## (100)-oriented orthorhombic LiCaBi surface in Pnma, 3.8 Å thick layer
rMS-RPBEl results
E$_{vac}$ − E$_{VBM}$: 2.8 eV